Computed values

compound	space group	case	method	result
Sc-Ru-Cu compound Sc8RuCu2	C2/m, No. 12	-	r2SCAN	lattice parameter a 15.83 Å; unit-cell edge length b 4.756 Å; lattice parameter c 6.268 Å; crystallographic density D_x 4.389 g cm⁻³; ⟨d_NN⟩ 2.611 Å; angle between the a and c axes of the conventional cell 109.5 °
SnGeSSe3	Cm, No. 8	-	r2SCAN+D3(BJ)	lattice parameter a 13.79 Å; unit-cell edge length b 3.678 Å; lattice parameter c 12.68 Å; crystallographic density D_x 5.344 g cm⁻³; ⟨d_NN⟩ 2.541 Å; angle between the a and c axes of the conventional cell 117.2 °
Ti-Cu-Pt compound Ti3CuPt2	P4/mmm, No. 123	-	r2SCAN	lattice parameter a 2.812 Å; lattice parameter c 11.31 Å; crystallographic density D_x 11.10 g cm⁻³; ⟨d_NN⟩ 2.724 Å; average distance from Cu to its 12 nearest neighbors 2.723 Å
hafnium zirconium niobium nitride (Hf6ZrNbN8)	P3m1, No. 156	N-site C (site 7 of 8), 12.5% C substitution	r2SCAN	lattice parameter a 3.133 Å; lattice parameter c 21.81 Å; average distance from the impurity site to the 6 nearest atoms 2.257 Å; relative change in volume per atom 1.080 %
keithconnite (Pd20Te7)	-	Pd-site Zn (site 3 of 4), 1 out of 20	r2SCAN	lattice parameter a 12.03 Å; lattice parameter c 11.18 Å; average distance from the impurity site to the 10 nearest atoms 2.843 Å; relative change in volume per atom 0.361 %
MgAlNO	Pca2_1, No. 29	-	HSE06	lattice parameter a 5.523 Å; unit-cell edge length b 6.352 Å; lattice parameter c 5.057 Å
monoclinic fergusonite lutetium niobate	-	Lu-site Mn, 1 out of 4	HSE06	lattice parameter a 6.825 Å; unit-cell edge length b 10.91 Å; lattice parameter c 4.971 Å; average distance from the impurity site to the 8 nearest atoms 2.343 Å; relative change in volume per atom -1.693 %
potassium barium cobalt hydride (KBaCoH6)	F-43m, No. 216	K-site Eu, 1 out of 8	PBEsol	lattice parameter a 7.697 Å; average distance from the impurity site to the 12 nearest atoms 2.598 Å; relative change in volume per atom -1.425 %
scandium zinc germanide (ScZnGe)	P6_3/mmc, No. 194	Ge-site As, 1 out of 12	r2SCAN	lattice parameter a 4.096 Å; lattice parameter c 14.63 Å; average distance from the impurity site to the 3 nearest atoms 2.479 Å; relative change in volume per atom 0.146 %
chalcopyrite-type ZGP	-	Ge-site Pb, 25% Pb substitution	HSE06	lattice parameter a 5.543 Å; lattice parameter c 10.96 Å; average distance from the impurity site to the 4 nearest atoms 2.554 Å; relative change in volume per atom 4.630 %
TiPt4Pd3Si8	Pm	Ga substituting for Pt (site 3 of 4), 1 in 8	r2SCAN	lattice parameter a 5.572 Å; unit-cell edge length b 3.527 Å; lattice parameter c 12.35 Å; average distance from the impurity site to the 10 nearest atoms 2.723 Å; relative change in volume per atom 0.473 %
tetragonal perovskite barium titanium oxide	-	Ba-site Rb, 1 out of 8	r2SCAN	lattice parameter a 3.964 Å; average distance from the impurity site to the 12 nearest atoms 2.893 Å; relative change in volume per atom 1.023 %